Simulation summary

At the HSE06 on r²SCAN geometries level, a Zn atom (neighbours O at 1.94 and 1.97 Å; H at 1.64 Å; nearest metal Zn at 2.45 Å; 1.45 Å from the defect) at an O vacancy holding one H (charge 0; as H on metal; the missing O was bonded to 1 In and 2 Zn; nearest metals Zn at 1.5 Å, Zn at 2.2 Å, In at 2.3 Å, Ga at 3.0 Å and Zn at 3.4 Å) in InGaZnO4 (amorphous, low density, 5.53 g/cm³) (remark: a learned potential made the glass; it may ionize in a larger cell; this form is never the stable one in HSE06) shows a s contribution to the local spin moment in the PAW sphere of 0.036 electrons, a l = 1 projected spin population in the atom's PAW augmentation sphere of 0.061 electrons and a d contribution to the atomic spin moment inside the PAW sphere of 0.017 electrons.